Simulation summary

## InAl2GaO6 (space group R3)
r²SCAN results
ΔHf: -2.57 eV/atom